First-principles data

1. chalcopyrite silver aluminium telluride: HSE06 with spin-orbit coupling offset of the lowest direct bandgap above the fundamental bandgap (HSE06 hybrid functional with spin–orbit interaction) 0.00 eV, SOC-induced band gap narrowing (HSE06) 0.21 eV
2. NbTi$_{4}$Ge$_{3}$ in P$\bar{3}$1m, (10$\bar{1}$2) facet: r²SCAN surface energy γ 1.9 J m-2